- Na2Se2O7 (P-1, No. 2): GW (G₀W₀@r2SCAN) calculated bandgap 7.1 eV